When LaRu2SiAs [I4mm] is calculated with rev-vdW-DF2, the theoretical band gap is 0.0 eV.
We ran r²SCAN0 on Cu₈SeO₃ [F4̄3m] and found that its theoretical band gap is 3.1 eV.
We ran LDA on In₂SnS₅ [P1] (constrained to the In₂SnSe₅ lattice) and found that its theoretical band gap is 1.2 eV.
When ordered Hf₀.₂₅Zr₀.₇₅O₂ [I4̄2m] is calculated with r²SCAN+rVV10, the volume is 11 Å³ per atom.
We ran HSE06 on CsZnSb [P-6m2] and found that its theoretical smallest direct gap is 1.147 eV, its hole mass (harmonic mean over directions) is 0.153 m_e, its shear modulus (Hill average) is 17.17 GPa, its Young's modulus (Hill average) is 42.03 GPa, its elastic constant C11 is 70.02 GPa and its elastic constant C12 is 20.73 GPa.
We ran HSE06 on MgBeZn₂Te₄ [R3m] and found that its formation energy is -0.6 eV per atom.
We ran GGA-PBEsol on SnPb₃Ge₂Si₂ [C2] and found that its volume is 29 Å³ per atom.
When CsNa₂As [Fm3̄m] is calculated with SCAN, the electron effective mass is 0.12 electron masses.
When CdPb₃S₃Se [R3m] (constrained to the MgPb₃S₃Se lattice) is calculated with HSE06, the theoretical band gap is 0.9 eV.
When Cr₄Ir₃Rh [I4/mmm] is calculated with LAK (remark: doubtful: it includes the strain energy of another functional's geometry), the energy of mixing from CrRh and CrIr in the P4/mmm structure is -7.560 meV/atom.
When Ba₂SH₂ [P3̄m1] is calculated with GGA-PBEsol, the bulk modulus is 37 GPa.
When TaW₂Ru [F4̄3m] is calculated with LDA, the density of states within about 0.2 eV of the Fermi level is 0.720 states/eV per atom and the mean Fermi velocity is 4.307 10⁵ m/s.